Calculations on an O atom (bonded to 1 In, 1 Ga and 2 Zn; 2.85 Å from the defect) at an O vacancy (charge +2; the missing O was bonded to 3 Ga; nearest metals Ga at 1.7 Å, Ga at 2.1 Å, Ga at 2.7 Å, Ga at 2.7 Å and In at 3.3 Å) in InGaZnO₄ (amorphous, quench rate = 3 K/ps) with HSE06 on r2SCAN geometries (remark: such values missed their lab check; a learned potential made the glass; includes a lasting rearrangement of the glass) yield a ¹⁷O C_Q of -2.65 MHz.